Simulation summary

| Compound | Case | Theory | Remark | Effective correlation energy U [eV] |
|---|---|---|---|---|
| oxygen interstitial (O_i) in amorphous In-Zn oxide with In:Zn = 2:1 | at a site where it rests at charge 0 as a peroxide ion, with O bonded to In at 2.20 Å, In at 2.26 Å, and O bonded to In at 2.18 Å, In at 2.26 Å, In at 2.31 Å | HSE | a learned potential made the glass; not checked against measurements, and a related check on crystals missed; a single hole may be bound too weakly; one site in one model | -0.39 |
| oxygen interstitial (O_i) in amorphous In-Zn oxide with In:Zn = 1:1 | at a site where it rests at charge 0 as a peroxide ion, with O bonded to Zn at 2.04 Å, In at 2.19 Å, In at 2.21 Å, and O bonded to Zn at 2.16 Å, In at 2.23 Å | HISS | a learned potential made the glass; not checked against measurements, and a related check on crystals missed; a single hole may be bound too weakly; one site in one model | -0.16 |
| interstitial O in amorphous InGaZnO4 of low density (4.75 g/cm³) | at a site where it rests at charge 0 as a peroxide ion, with O bonded to In at 2.17 Å, In at 2.25 Å, and O bonded to Zn at 2.09 Å, In at 2.16 Å | r²SCAN | a learned potential made the glass; not checked against measurements, and a related check on crystals missed; a single hole may be bound too weakly; one site in one model; includes a lasting rearrangement of the glass | -0.35 |
| O interstitial in amorphous In-Ga-Zn-O (In:Ga:Zn = 3:2:1) | at a site where it rests at charge 0 as a peroxide ion, with O bonded to In at 2.15 Å, Zn at 2.17 Å, In at 2.55 Å, and O bonded to Ga at 1.88 Å, Zn at 2.19 Å | HSE06 (relaxed in HSE06) | a learned potential made the glass; not checked against measurements, and a related check on crystals missed; one site in one model | -0.74 |